DFT results

When ZrCuAl intermetallic [P-62m] is calculated with EAM (force field) (remark: doubtful: it relaxed to a cell whose proportions differ from the given one's by over 8%), the wavenumber of the lowest-lying optical phonon at the Brillouin zone centre (negative if imaginary) is 102.4 cm^-1.

We ran r2SCAN on the (11-20) surface of SrIn2P2 [R-3m] (6.1 Å film) and found that its electron affinity χ is 3.6 eV.

We ran r2SCAN on the (001) face of Mg<sub>3</sub>ZnIn intermetallic [C2/m] (t<sub>film</sub> = 9.3 Å) and found that its surface energy per unit area is 0.6 J m-2.

When Cu<sub>2</sub>InSeS<sub>2</sub> [Cc] is calculated with r2SCAN, the a-axis length is 6.779 Å, the unit-cell parameter b is 11.66 Å and the c lattice constant is 6.739 Å.

We ran r2SCAN+rVV10 on the point defect Vac<sub>Ta</sub><sup>×</sup> in iron tantalum sulfide FeTa<sub>2</sub>S<sub>6</sub> [C2/m] (27 atoms per supercell) and found that its mean outward displacement of first-shell atoms from the defect site is -0.098 Å and its maximum host-atom displacement Δr<sub>max</sub> is 1.531 Å.

We ran r2SCAN+D3(BJ) on the point defect S<sub>O</sub> (site 4 of 4) in cesium vanadium oxide Cs<sub>2</sub>V<sub>5</sub>O<sub>13</sub> [I4mm] (substitution level 1/26) and found that its net spin magnetic moment per cell is 2 Bohr magnetons and its maximum atom-resolved spin moment is 0.640 Bohr magnetons.

When the (001) face of potassium aluminum sulfide KAlS<sub>2</sub> [C2/c] (t<sub>film</sub> = 5.1 Å) is calculated with LDA (remark: doubtful: the cells may differ in a second way, such as a distortion that only some of them made, so their differences needn't come from the stated change), the E<sub>vac</sub> − E<sub>VBM</sub> is 5.0 eV.

When a neutral B interstitial in CaLaAuGe [F-43m] (32-atom cell) is calculated with OFR2, the average DOS within approximately ±0.4 eV of the Fermi level is 0.381 states/eV per atom.

When In<sub>2</sub>AlGa<sub>2</sub>P<sub>3</sub>S<sub>3</sub> [Pmm2] is calculated with r2SCAN, the directional harmonic mean hole mass ⟨1/m<sub>h</sub>*⟩⁻¹ is 0.999 m_e, the modulus of rigidity (Hill average) is 27.90 GPa, the Young's modulus E in the Hill approximation is 71.18 GPa, the ΔE<sub>mix</sub> vs. Pmm2 In<sub>2</sub>Ga<sub>3</sub>P<sub>3</sub>S<sub>3</sub> and Pmm2 In<sub>2</sub>Al<sub>3</sub>P<sub>3</sub>S<sub>3</sub> is 11.06 meV/atom, the ν<sub>VRH</sub> is 0.276 and the polycrystalline longitudinal elastic wave velocity v<sub>l</sub> is 4.867 km/s.

When the (11-20) face of Sn<sub>3</sub>SeTe<sub>2</sub> [P-3m1] (t<sub>film</sub> = 4.4 Å) is calculated with r2SCAN, the surface energy per unit area is 0.2 J m-2.

We ran MACE-MPA-0 (machine-learned potential) on the tantalum molybdenum silicide Ta<sub>5</sub>MoSi<sub>8</sub> [Amm2] and found that its transverse acoustic velocity v<sub>T</sub> in polycrystalline form is 3.244 km/s and its elastic-constant Debye temperature T<sub>D</sub> is 437.2 K.

When the point defect P<sub>S</sub> in braggite (PdPt<sub>3</sub>S<sub>4</sub>) (substitution level 1/16) is calculated with r2SCAN (remark: doubtful: the moment doesn't fit the electron count, so bands are partly filled on this k-mesh), the net spin magnetic moment per cell is 0.560 Bohr magnetons and the maximum atom-resolved spin moment is 0.096 Bohr magnetons.